Pd6ScO8 in Fm-3m
functional: r2SCAN meta-GGA
bulk elastic modulus: 163 GPa

SrRuCuGe₂ in #119
functional: r2SCAN meta-GGA
bulk elastic modulus: 71 GPa

In3SbSe2 in I4/mmm
functional: r2SCAN+rVV10
bulk elastic modulus: 60 GPa

Ni(UO₂)₂(PO₄)₂·12H₂O in #2
functional: r2SCAN+U+rVV10
bulk elastic modulus: 32 GPa

LaZn4Ga2 in Cmmm
functional: r2SCAN meta-GGA
bulk elastic modulus: 81 GPa

Zr₈C₅ in #212
functional: r2SCAN meta-GGA
bulk elastic modulus: 152 GPa

L21 Ir₂MnGa
functional: r2SCAN meta-GGA
bulk elastic modulus: 238 GPa

K₂PdSe₂ in #71
functional: r2SCAN+rVV10
bulk elastic modulus: 34 GPa

RbFeSe₂ in #15
functional: r2SCAN+rVV10
bulk elastic modulus: 20 GPa

Ca₂Ag₃Ga₂ in #12
functional: r2SCAN meta-GGA
bulk elastic modulus: 58 GPa

TiPd5Ag2 in I4/mmm
functional: r2SCAN meta-GGA
bulk elastic modulus: 160 GPa

Y₂Zr₃Zn₂ in #160
functional: r2SCAN meta-GGA
bulk elastic modulus: 76 GPa

Cu₃Mn₄S₈ in #8
functional: r2SCAN meta-GGA
bulk elastic modulus: 68 GPa

L12 FePt₃ in #221
functional: r2SCAN meta-GGA
bulk elastic modulus: 250 GPa

parkerite (Ni₃Bi₂S₂)
functional: r2SCAN meta-GGA
bulk elastic modulus: 67 GPa

Ag₄Zn₇Al in #8
functional: r2SCAN meta-GGA
bulk elastic modulus: 96 GPa

CrPd₄Ag in #47
functional: r2SCAN meta-GGA
bulk elastic modulus: 155 GPa

Mn2Fe in I4/mmm
functional: r2SCAN meta-GGA
bulk elastic modulus: 98 GPa

HfZr₄N₄ in #87
functional: r2SCAN meta-GGA
bulk elastic modulus: 223 GPa

SrCaZnF₆ in #163
functional: r2SCAN meta-GGA
bulk elastic modulus: 65 GPa

C₂₂H₂₄La₂O₁₆ in #2
functional: r2SCAN+rVV10
bulk elastic modulus: 19 GPa

BaRh₂P₂ in #139
functional: r2SCAN meta-GGA
bulk elastic modulus: 94 GPa

InGa₂CrS₆ in #15
functional: r2SCAN meta-GGA
bulk elastic modulus: 77 GPa

TaVSe₃ in #12
functional: r2SCAN+rVV10
bulk elastic modulus: 48 GPa

AgFeV2O7 in P-1
functional: r2SCAN+U
bulk elastic modulus: 90 GPa

SrAl2As2 in R-3m
functional: r2SCAN+rVV10
bulk elastic modulus: 62 GPa

Sr₂Sb₂O₇ weberite
functional: r2SCAN meta-GGA
bulk elastic modulus: 149 GPa

As5Se8 in F-43m
functional: r2SCAN+rVV10
bulk elastic modulus: 38 GPa

AgCu2SbS4 in I-42m
functional: r2SCAN meta-GGA
bulk elastic modulus: 69 GPa

Ti₃Pd₃GeSi₂ in #189
functional: r2SCAN meta-GGA
bulk elastic modulus: 170 GPa

Ba₅LaPt₄ in #12
functional: r2SCAN meta-GGA
bulk elastic modulus: 26 GPa

ScNi9Al2 in P4/mmm
functional: r2SCAN meta-GGA
bulk elastic modulus: 187 GPa